First-principles data

1. a 6-layer stack of BN in Ab Bc Ca Bc Ca Ab stacking, sites lettered from the bottom, anions in capitals: r2SCAN+rVV10 in-plane lattice constant held at the single-layer value 2.498 Å, potential step (top vacuum minus bottom vacuum) 363.5 mV, P_2D (out of plane, positive upward) 3.218 pC/m